DFT results

- cyclo[C(CH)CHCHCHCH]_ad + O_ad → cyclo[C(C)CHCHCHCH]_ad + OH_ad on the (0001) surface of Ru: optB88-vdW//rev-vdW-DF2 (remark: the same calculation in rev-vdW-DF2 missed its lab check) transition-state energy relative to the separately adsorbed reactants 1.51 eV
- O interstitial near the amorphous SiO2/amorphous InGaZnO4 interface, 1.7 Å into the amorphous InGaZnO4 from interface 2, bonded to 1 O at charge +2, bonded to 1 Ga + 1 In + 1 Zn at charge -2, Fermi level at the VBM of amorphous InGaZnO4, against O2 molecules: HISS (remark: one site in one model; not checked against measurements) E^f (q = +1) -0.57 eV, E^f (q = 0) 0.85 eV
- the reaction IrH(PF3)3* → Ir(PF3)3* + H* on Si-terminated IrSi(011) (axes b < a < c): harmonic transition-state theory on rev-vdW-DF2 (remark: this method missed its lab check on barriers) log10(k_1/s⁻¹), forward step, T = 200 °C 13.0, log10(k_1/s⁻¹), forward step, T = 300 °C 13.1, log10(k_1/s⁻¹), forward step, T = 400 °C 13.1, log10 of the reverse rate constant in s⁻¹ at 300 °C, per site at unit coverages 9.7
- α-tellurium dioxide in P41212, W substitutional on Te (W_Te): DD-RSH-CAM d_NN(W–O) at q = +2 1.70 angstrom, W displacement from the ideal lattice site, charge state +2 0.11 angstrom, d_NN(W–O) at q = 0 1.71 angstrom, W displacement from the ideal lattice site, charge state 0 0.13 angstrom
- titanium disilicide in Fddd, W substitutional on Si (W_Si), a < b < c: RPBE + defect scattering theory (remark: not checked against measurements) average residual resistivity per at.% over crystal directions, dilute limit 27.7 μΩ cm per at.%
- a-InGaZnO (In:Ga:Zn = 1:1:4), O atom (bonded to 4 Zn; 3.21 Å from the defect) at an O vacancy holding two H (charge 0; as two H on metals; the missing O was bonded to 1 Ga and 2 Zn; nearest metals Zn at 1.8 Å, Zn at 1.9 Å, Ga at 2.4 Å, Zn at 3.3 Å and Ga at 3.3 Å): r2SCAN (remark: not checked against measurements; a learned potential made the glass; with the core hole its sign may differ) initial-state contribution to the O 1s binding energy shift from the average over O atoms in the defect-free film 0.43 eV, change in the atom's initial-state O 1s binding energy on introducing the defect 0.02 eV
- the aqueous conversion of [SbCl(OH)2] (trigonal pyramidal, singlet) to [SbCl(OH)2(H2O)] (seesaw, singlet), balanced by liquid water: LC-ωPBE-D3(BJ)/SMD//B3LYP-D4 with no outer waters (remark: not checked against measurements) change in standard Gibbs free energy at 25 °C 7.2 kJ/mol
- molybdenite (molybdenum disulfide) in P63/mmc, K interstitial (K_i), chemical potentials referenced to the elemental phases: HSE06 (remark: a lower state may be missing; not checked against measurements) defect formation energy with E_F halfway between the VBM and CBM 1.14 eV, most stable charge state with the Fermi level at midgap 1 e, formation energy (charge +1, Fermi level at VBM) 0.41 eV
- β-ZrF4(100) with one added ZrF4 unit, reaction Zr* + 4 F* + 4 Hhfac(g) → Zr(hfac)4(g) + 4 HF(g) at the added Zr atom (originally bonded to 6 F), 1.54 nm² cell: r2SCAN+rVV10 (remark: this method missed its lab check on which materials etch) overall reaction energy, normalized per atom removed 1.43 eV
- exchange reaction HF + [GeF2(OH)3]⁻ ⇌ H2O + [GeF3(OH)2]⁻ in aq. solution: DLPNO-CCSD(T)/CBS//B3LYP-D4 plus ωB97M-V/SMD solvation with no outer waters (remark: not checked against measurements, and ωB97M-V/SMD's mean absolute error on binding constants is 8.1 log units) logarithm of the equilibrium constant (log_10 K) at 25 °C 4.9
- low-k organosilicate glass (SiCOH) with a 2:3 CH3:Si ratio (Si27C18O45H54 supercell), one CH4 molecule, guest stationary in the most stable position of one cell, its centre 2.68 Å from the nearest atom of the empty glass, nearest guest–host pair H–H at 2.36 Å: r2SCAN+rVV10 (remark: the glass is a bond-switching model) harmonic wavenumber ν̃ of the highest-frequency guest mode in a rigid glass matrix 3160 cm-1, 2nd highest harmonic normal-mode frequency of the gas species with the glass network fixed 3150 cm-1, harmonic vibrational frequency of the guest's 3rd highest mode with the glass atoms frozen 3140 cm-1, harmonic vibrational frequency of the guest's 4th highest mode with the glass atoms frozen 3020 cm-1, harmonic vibrational frequency of the guest's 5th highest mode with the glass atoms frozen 1540 cm-1, harmonic vibrational frequency of the guest's 6th highest mode with the glass atoms frozen 1540 cm-1
- second transition state in the aqueous cleavage of the Si-Si bond of Si(OH)3-SiH3 (a cluster model of silicon) by HF2⁻, 2 further explicit waters, etchant at 1 mol/L, associative path; at this point: Si-Si breaks and H transfer: ωB97M-V/SMD//B3LYP-D4 Wiberg bond index of the Si–Si bond to the leaving group 0.11, intrinsic atomic orbital partial charge on the central silicon atom 1.97 e, partial charge on the leaving silicon from intrinsic atomic orbital analysis -0.32 e